{"compound": "Co2AuS4", "space_group": "I41/amd", "method": "r2SCAN", "density of states within about 0.4 eV of the Fermi level [states/eV per atom]": 0.397}
{"compound": "HfNbNiGe2", "space_group": "C2/m", "system": "titanium substituting for hafnium, 1 in 6", "method": "SOGGA", "density of states within about 0.4 eV of the Fermi level [states/eV per atom]": 0.521}
{"compound": "La2Ir4CuGa3", "space_group": "P-4m2", "method": "AM05", "density of states within about 0.4 eV of the Fermi level [states/eV per atom]": 0.472}
{"compound": "BaMg4Ge2Si", "space_group": "P4/mmm", "system": "neutral vacant silicon site, 32-atom cell", "method": "LDA", "density of states within about 0.4 eV of the Fermi level [states/eV per atom]": 0.275}